## HfCuGe (space group Pnma), (010) surface
PET-MAD results
adsorption energy of whole CO by a learned potential, which relaxed the structures: -2.45 eV

## TiWB(010) surface (space group Cmcm, no. 63)
PET-MAD results
adsorption energy of whole CO by a learned potential, which relaxed the structures: -3.94 eV

## β-tungsten monoboride(111) surface
PET-MAD results
adsorption energy of whole CO by a learned potential, which relaxed the structures: -1.68 eV